First-principles data

| Crystal | Space group | Method | Calculated E_g [eV] |
|---|---|---|---|
| GeSiO4 | P21 | HSEsol | 5.9 |